## CuIn2AsTe2 in I-4m2
LDA+SOC results
energy of formation: -0.2 eV per atom

## Pt5Zn in Cmmm
BLYP results
energy of formation: -0.3 eV per atom

## Zr3Pd2Zn in P4mm
optB86b-vdW results
remark: doubtful: it includes the strain energy of another functional's geometry
energy of formation: -0.5 eV per atom

## ZnBiCl in Cmcm
rVV10 results
energy of formation: -0.5 eV per atom

## Cs3KS2 in P-4m2
PET-OMAD-S (machine-learned potential) results
energy of formation: -1.1 eV per atom

## AlClIBr in P1
HSE06+D3(BJ) results
energy of formation: -1.4 eV per atom

## Y2PtAl3 in R-3m
GGA-PBEsol results
energy of formation: -0.8 eV per atom

## YSc2Rh3Ni6 in C2/m
GGA-PBEsol results
energy of formation: -0.4 eV per atom

## Cs2ZnCl3F2 in Amm2
HSE results
energy of formation: -1.8 eV per atom

## ScBiO4 in P2/c
DFT-LDA results
remark: doubtful: it includes the strain energy of another functional's geometry
energy of formation: -2.3 eV per atom

## YHgNS in R-3m
PET-OMat-S+D3(BJ) (machine-learned potential) results
energy of formation: -0.6 eV per atom

## KNaZnO2 in C2/c
r²SCAN results
energy of formation: -1.5 eV per atom